First-principles data

With rev-vdW-DF2, we obtain for Mo(PhMe)2 adsorbed on Mo(110) a zero-point energy change on adsorption of -0.15 eV, a net Bader charge on the adsorbate of -0.60 e, a work function change on adsorption (one adsorbate per 1.75 nm²) of -1.06 eV and a highest harmonic wavenumber of the adsorbate of 3095 cm-1.
Calculations on CH4 adsorbed on the Hf/N-terminated HfN(100) surface with rev-vdW-DF2 (remark: the program warned about an electronic state) yield a zero-point energy change on adsorption of 0.03 eV, a net Bader charge on the adsorbate of -0.05 e, a work function change on adsorption (one adsorbate per 1.03 nm²) of -0.18 eV and a highest harmonic wavenumber of the adsorbate of 3062 cm-1.
Calculations on surface-bound HI on aluminum-terminated Al3Ta(110) with rev-vdW-DF2 (remark: some starts fell apart, so it may be short-lived) yield a zero-point energy change on adsorption of 0.03 eV, a net Bader charge on the adsorbate of -0.07 e, a work function change on adsorption (one adsorbate per 1.4 nm²) of -0.11 eV and a highest harmonic wavenumber of the adsorbate of 2041 cm-1.
With rev-vdW-DF2, we obtain for adsorbed CH3C(CH2)NH2 on β-phase Mo2N(001) with a mixed Mo–N termination a zero-point energy change on adsorption of -0.01 eV, a net Bader charge on the adsorbate of -0.69 e, a work function change on adsorption (one adsorbate per 1.08 nm²) of -0.50 eV and a highest harmonic wavenumber of the adsorbate of 3379 cm-1.